DFT results

Sc4Sb3Se (Cmmm), +1% biaxial strain in the (001) plane; DFT-r2SCAN; N(E) within ~0.2 eV of EF 0.304 states/eV per atom; strain energy per atom 1.973 meV/atom; direction-averaged in-plane stress σip (positive for tension) 1.365 GPa
CrHf2N4Ti (Pmm2), +1.6% biaxial (100) strain at constant perpendicular cell length; DFT-PBEsol; N(E) within ~0.2 eV of EF 0.396 states/eV per atom; spin polarisation near the Fermi level 0.10 %; largest local magnetic moment (spin contribution) 2.206 Bohr magnetons; strain energy per atom 9.515 meV/atom; direction-averaged in-plane stress σip (positive for tension) 9.647 GPa
Sb2TaTi5 (P-4m2), ε_[001] = -2%, uniaxial; AM05 (remark: doubtful: the average over energy may be far from the value at the Fermi level itself, and can even change the other way); N(E) within ~0.2 eV of EF 1.558 states/eV per atom
Zr6RuRh (I4/mmm); DFT-PBEsol; N(E) within ~0.2 eV of EF 0.953 states/eV per atom; G_Hill 49.85 GPa; VRH Young's modulus 132.3 GPa; second-order elastic constant C11 192.5 GPa; second-order elastic constant C12 110.8 GPa; second-order elastic constant C13 94.84 GPa